Computed values

Mo(C6H6) adsorbate on Mo(110) | rev-vdW-DF2 | minimum Mo(ads)-Mo(surf) bond distance 2.39 Å | shortest C–Mo bond length between adsorbate and surface 2.19 Å | maximum C–C bond distance in the adsorbate 1.48 Å | d_Mo–C of the adsorbed species 2.46 Å | d_Mo–H of the adsorbed species 2.12 Å
Mo(NH2)(HI)/β-Mo2N(001) (mixed Mo/N termination) | rev-vdW-DF2 | minimum Mo(ads)-Mo(surf) bond distance 2.27 Å | shortest I–Mo bond length between adsorbate and surface 3.30 Å | shortest N–Mo bond length between adsorbate and surface 2.15 Å | d_Mo–I of the adsorbed species 2.76 Å | d_I–H of the adsorbed species 1.76 Å | d_Mo–N of the adsorbed species 2.09 Å
MoOCl4 adsorbed on the Mo-precovered (19.4 nm⁻²), Si-terminated (112) surface of tetragonal MoSi2, 1.24 nm² cell | rev-vdW-DF2 (remark: the surface itself rearranges; the layer rearranges into a lower form than its reference; an adsorbed state may be short-lived; it may split as it lands) | minimum Mo(ads)-Mo(surf) bond distance 2.69 Å | shortest Cl–Mo bond length between adsorbate and surface 2.38 Å | shortest O–Mo bond length between adsorbate and surface 1.98 Å | maximum Mo-Cl bond length within the adsorbate 2.80 Å | d_Mo–O of the adsorbed species 2.02 Å